First-principles data

pristine (100) surface of TiN, bis(ethylcyclopentadienyl)ruthenium adsorbed on a full inhibitor layer of butylamine (bound by BuNH2 → C4H10N* + ½ H2; 5.6 per nm²), in-plane cell area 1.78 nm² by r²SCAN+rVV10 (remark: its electronic state is in doubt) → shortest distance from the molecule's H to an inhibitor's C 2.62 Å, height of the precursor's Ru above the undisturbed layer's top heavy atom 4.4 Å, net Bader charge of the adsorbed molecule 0.00 e
bare Cu(111), tetrakis(dimethylamido)hafnium adsorbed on a full inhibitor layer of pyrrole (bound by pyrrole → C4H4N* + ½ H2; 4.0 per nm²), 1.48 nm² cell by r²SCAN+rVV10 → shortest distance from the molecule's H to an inhibitor's C 2.63 Å, height of the precursor's Hf above the undisturbed layer's top heavy atom 2.5 Å, net Bader charge of the adsorbed molecule 0.07 e